First-principles data

Calculations on H5 V2 Zr1 in R3, no. 146 with r2SCAN yield a ΔEf of -0.34 eV/atom. With r²SCAN+U, we obtain for Fe2 Mn1 O4 in P-1, no. 2 a ΔEf of -1.78 eV/atom. As measured, Fe2 Mn1 O4 (Fd-3m) has a formation enthalpy of -1226.3 kJ/mol, or -1.8157 eV/atom (298 K).